r2SCAN+rVV10 predicts that a film of cubic Cs2PtCl6(100) on anti-K2NiF4-type Ca4Bi2O(001) has a work of separation W_sep of 0.174 J m-2, a minimum atom–atom distance between film and substrate of 2.98 Å and an interface dipole Δ of -0.433 eV.
r2SCAN+rVV10 predicts that a film of hexagonal TaB2(10-12) on cubic ScPt3(100) has a work of separation W_sep of 4.53 J m-2, a minimum atom–atom distance between film and substrate of 2.14 Å and a contact potential difference Φ(TaB2) − Φ(ScPt3) of -1.25 eV.
r2SCAN+rVV10 predicts that P63/mmc InSe(0001) on P-3m1 BaMg2Sb2(0001) has a work of separation W_sep of 0.318 J m-2, a minimum atom–atom distance between film and substrate of 3.05 Å and an interface dipole Δ of 0.285 eV.
r2SCAN+rVV10 predicts that a film of tetragonal W2B(211) on cubic GeTe(100) (remark: this method failed a lab check: work of separation) has a work of separation W_sep of 2.46 J m-2.
r2SCAN+rVV10 predicts that Ga2O3(0001) (corundum structure) covered by Pt(111) (remark: this method failed a lab check: a work of adhesion's change between two substrates) has a work of separation W_sep of 1.25 J m-2, a work of adhesion W_ad (at most 2γ_metal) of 1.25 J m-2 and a wetting angle of 114 °.
r2SCAN+rVV10 gives F-43m BeS(110) on Pnnm OsSb2(010), fit 2 a work of separation W_sep of 0.184 J m-2, a minimum atom–atom distance between film and substrate of 2.50 Å and an interface dipole Δ of -0.415 eV.
r2SCAN+rVV10 gives P63/mmc PdTe(10-10) on P4mm PbTiO3(100) (remark: this method failed a lab check: work of separation) a work of separation W_sep of 0.401 J m-2.
r2SCAN+rVV10 gives a film of trigonal Se(10-10) on orthorhombic RbO(013), coincidence cell 2 a work of separation W_sep of 0.353 J m-2, a minimum atom–atom distance between film and substrate of 2.73 Å and an interface dipole Δ of 2.98 eV.
r2SCAN+rVV10 gives a film of hexagonal Ta4AlC3(0001) on fcc Cu(111) a work of separation W_sep of 4.32 J m-2, a minimum atom–atom distance between film and substrate of 2.51 Å and a contact potential difference Φ(Ta4AlC3) − Φ(Cu) of 0.0121 eV.
r2SCAN+rVV10 predicts that a film of orthorhombic KO(111) on cubic InP(111)B has a work of separation W_sep of 0.801 J m-2, a minimum atom–atom distance between film and substrate of 2.09 Å and an interface dipole Δ of -2.26 eV.
r2SCAN+rVV10 predicts that I41/amd Mg2NF(001) on Pm-3m KMnF3(100) has a work of separation W_sep of 1.83 J m-2, a minimum atom–atom distance between film and substrate of 2.02 Å and an interface dipole Δ of -0.579 eV.
r2SCAN+rVV10 gives a film of orthorhombic GeSe(001) on cubic FeS2(100) a work of separation W_sep of 0.646 J m-2, a minimum atom–atom distance between film and substrate of 2.33 Å and an interface dipole Δ of -0.498 eV.
r2SCAN+rVV10 gives a film of trigonal CaCd2Sb2(10-11) on tetragonal SnO2(101), coincidence cell 2 a work of separation W_sep of 1.18 J m-2, a minimum atom–atom distance between film and substrate of 2.21 Å and an interface dipole Δ of -1.80 eV.
r2SCAN+rVV10 gives P4/mmm TiAl(110) on Fm-3m VN(100) a work of separation W_sep of 3.28 J m-2, a minimum atom–atom distance between film and substrate of 1.98 Å and a contact potential difference Φ(TiAl) − Φ(VN) of 0.265 eV.
r2SCAN+rVV10 predicts that a film of orthorhombic Ag3Sn(100) on orthorhombic BiTi8O7(010) has a work of separation W_sep of 1.43 J m-2, a minimum atom–atom distance between film and substrate of 2.93 Å and a contact potential difference Φ(Ag3Sn) − Φ(BiTi8O7) of 1.46 eV.
r2SCAN+rVV10 predicts that a film of hexagonal NbSe2(0001) on oP10-CrB4(001) has a work of separation W_sep of 1.42 J m-2, a minimum atom–atom distance between film and substrate of 2.10 Å and a contact potential difference Φ(NbSe2) − Φ(CrB4) of 1.08 eV.